First-principles data

1. amorphous InGaZnO4 (cooled at 270 K/ps), O atom (bonded to 3 In and 1 Zn; 3.22 Å from the defect) at interstitial H (charge -1; as H on metal; nearest metals Zn at 1.7 Å, In at 1.8 Å, Ga at 2.5 Å, Zn at 3.3 Å and Zn at 3.3 Å): HSE06 on r²SCAN geometries (remark: such values missed their lab check; a learned potential made the glass; usually not the lowest form at this charge) ¹⁷O C_Q -1.23 MHz